First-principles data

## Se5S4 (space group P1)
r2SCAN+rVV10 results
remark: doubtful: it includes the strain energy of another functional's geometry
enthalpy of mixing ΔH_mix with respect to pure P3121 selenium and P3121 sulfur: 35.96 meV/atom